| Formula | System | Functional | Remark | Q_Bader of W (ground state) [e] | q_Bader(W) with the core hole (hole charge included) [e] | Full span of initial-state W 4f7/2 XPS shifts within the set of like atoms (highest − lowest) [eV] |
|---|---|---|---|---|---|---|
| clean (110) surface of tungsten | surface W atom (bonded to 10 W, and to Cl and Ti of the adsorbate; 0.1 Å above the adsorbate-free surface's top heavy atom; one of 3 alike) beside the adsorbed product of the step TiCl4 → TiCl3* + Cl*, coverage 0.88 per nm² | r2SCAN on r2SCAN+rVV10 geometries | the product may have lower forms | 0.14 | -0.45 | 0.08 |